Calculated properties

| Formula | System | Functional | Remark | C 1s core-level binding energy (CLBE, from the surface's pre-adsorption vacuum level, aligned to one measured peak) [eV] |
|---|---|---|---|---|
| NH2/NH-terminated β-Si3N4(0001) with 6.0 NH2 nm⁻² and 6.0 NH nm⁻² | C atom (in a molecule with no bond to the surface; bonded to 2 H and 2 C; one of 2 alike) of intact adsorbed BuOH, areal coverage of 0.67 per square nanometer | PBEsol ΔSCF on r²SCAN+rVV10 geometries | its lab check passed, but had no case like this | 289.24 |